{"formula": "monoclinic ZrO2", "sg": "P21/c", "case": "C on O's site next to Sc on Zr's site, charge +1, spin 1, on the O site with 3 Zr at a mean 2.09 Å, about C1 symmetry, nucleus: C with 1 O at 1.31 Å, 1 Sc at 2.37 Å and 3 Zr at 2.37 to 2.83 Å, part of the defect and with the most spin", "xc": "r²SCAN on HSE06 geometries", "net spin on the atom (in its Voronoi cell) [electrons]": 1.179}
{"formula": "monoclinic HfO2", "sg": "P21/c", "case": "Mg on Hf's site next to Si on Hf's site, charge -1, spin 1/2, about C1 symmetry, nucleus: Hf with 7 O at 2.06 to 2.24 Å, 3.06 Å from the atom with the most spin", "xc": "PBEsol on HSE06 geometries", "remark": "this charge is never the stable one", "net spin on the atom (in its Voronoi cell) [electrons]": -0.003}
{"formula": "3C-SiC", "sg": "F-43m", "case": "Ag on Si's site, 3C polytype, charge -1, spin 1, about C3v symmetry, nucleus: Si with 4 C at 1.82 to 1.89 Å, 1.82 Å from the atom with the most spin, mean of 3 alike", "xc": "DFT-HSE06", "net spin on the atom (in its Voronoi cell) [electrons]": 0.000, "net s spin on the atom (in its PAW sphere) [electrons]": -0.002, "net p spin on the atom (in its PAW sphere) [electrons]": -0.005, "net d spin on the atom (in its PAW sphere) [electrons]": 0.006}
{"formula": "c-Si", "case": "Pt_Si-Ga_Si, charge 0, spin 1/2, about Cs symmetry, nucleus: Ga with 3 Si at 2.39 to 2.41 Å and 1 Pt at 2.50 Å, part of the defect, 2.5 Å from the atom with the most spin", "xc": "DD-PBE0 on HSE06 geometries", "net spin on the atom (in its Voronoi cell) [electrons]": 0.017}